| compound | space group | case | method | remark | lowest eigenvalue of the elastic dipole tensor in charge state -2, with the Fermi level at the VBM (positive for lattice expansion) [eV] | intermediate principal value of the force dipole tensor (elastic dipole, positive for dilation of the crystal) in the -2 charge state, E_F at the valence band top [eV] | largest principal elastic dipole component, q = -2, Fermi level referenced to and set at the VBM (positive sign for lattice dilation) [eV] |
|---|---|---|---|---|---|---|---|
| alpha-Al2O3 | R-3c | La on Al's site next to interstitial O, in its lowest form at each charge | DD-r2SCAN | not checked against measurements | 23.0 | 61.4 | 66.4 |